1. ordered Ga₀.₄Al₀.₆P (space group C2): DFT (PBEsol) average of the 4 shortest interatomic distances from the P site 2.364 angstrom